## α-quartz SiO2 (P3221), C on Si's site next to interstitial Cu
r2SCAN meta-GGA results
remark: the host may rearrange around C_Si–Cu_i(-1); C_Si–Cu_i can rearrange into a lower defect; the host may rearrange around Cu_i(-1)
binding energy (positive if they attract) (C_Si(0) + Cu_i(-1) → C_Si–Cu_i(-1)): 2.08 eV

## BaP8 (P-1), C on P's site, site 2i at 0.1 0.73 0.96
r²SCAN with HSE06 band edges results
unpaired electrons (charge +1): 0.00
unpaired electrons (charge 0): 1
unpaired electrons (charge -1): 0.00

## Cd1 Eu1 Pd1(001) surface (Pnma, orthorhombic), outermost layer Eu, subsurface Pd
r2SCAN meta-GGA results
tensile surface stress averaged over directions: 0.5 N/m

## Ga2TiO5 (Cmcm), (001) surface, ending in Ga over O, from the bulk band edges
r2SCAN meta-GGA results
ionization potential: 6.81 eV

## xenotime YPO4 (I41/amd), interstitial H, in the growth that favours it most
r²SCAN with HSE06 band edges results
formation energy with Fermi level in mid gap: 2.16 eV

## Sc5 Te2(110) surface (Cmcm, orthorhombic), outermost layer Sc, subsurface Sc, Te, Sc and Sc
r2SCAN meta-GGA results
outer atoms move out from slab middle (Sc): 0.26 Å

## Si0.969C0.031 (Fd-3m, cubic), random alloy
r2SCAN meta-GGA results
mixing energy: 38.2 meV/atom
interaction parameter: 1.282 eV per shared site
density: 2.36 g/cm³
volume above Vegard's law: -0.7 %

## clinopyroxene CaZnGe2O6, F at the O position (F_{O}), site 8f at 0.14 0.26 0.66, in the growth that favours it most
r²SCAN with HSE06 band edges results
formation energy with Fermi level at valence band top (charge +1): -2.03 eV
formation energy with Fermi level at valence band top (charge -1): 5.41 eV

## Al1 Na3 S3(100) surface (P2_1/c, monoclinic), outermost layer S, subsurface Na, from the bulk band edges
HSE06 hybrid DFT results
electron affinity: 1.62 eV

## O6 Sc2 W1 (P4_2/mnm, tetragonal)
r2SCAN meta-GGA results
volume: 11.7 Å³ per atom

## wurtzite GaN (P63mc), P on N's site next to interstitial Be
r2SCAN meta-GGA results
binding energy (positive if they attract) (P_N(0) + Be_i(+2) → P_N–Be_i(+2)): 0.06 eV

## La6 P2 S1 Te3(100) surface (C2/m, monoclinic), outermost layer La, subsurface TeS
r²SCAN+rVV10 results
work function: 2.46 eV

## calcium dihydrogen diphosphate (C2/c, monoclinic), S at the O position (S_{O}), site 4e at 0 0.53 0.25
HSE06 hybrid DFT results
transition level above valence band (+2/+1): 0.59 eV
transition level below conduction band (+2/+1): 7.11 eV
transition level above valence band (+1/0): 1.16 eV
transition level below conduction band (+1/0): 6.54 eV

## barytocalcite barium calcium carbonate(10-1) surface, outermost layer O, subsurface BaCO
r2SCAN meta-GGA results
outer atoms move out from slab middle (O): -0.86 Å

## Cu2 Mg1 O4 (I4_1/a, tetragonal), interstitial Cu (Cu_{i})
r²SCAN with HSE06 band edges results
remark: further charges may be stable
zero phonon line (hole capture at charge +1): 1.29 eV
relaxation energy (hole capture at charge +1): 0.22 eV
mean phonon energy (hole capture at charge +1): 36 meV
lower bound on the Huang Rhys factor (hole capture at charge +1): 6.0
classical barrier to nonradiative capture (hole capture at charge +1): 1.31 eV
emission peak if radiative (hole capture at charge +1): 1.07 eV

## Br4 Li2 Mg1 (Cmmm, orthorhombic), Se at the Br position (Se_{Br}), site 4j at 0 0.26 0.5, in the growth that favours it most
r²SCAN with HSE06 band edges results
formation energy with Fermi level at valence band top (charge +3): -1.53 eV
formation energy with Fermi level at valence band top (charge +2): -0.51 eV
formation energy with Fermi level at valence band top (charge +1): 0.14 eV
formation energy with Fermi level at valence band top (charge 0): 1.52 eV
formation energy with Fermi level at valence band top (charge -1): 3.50 eV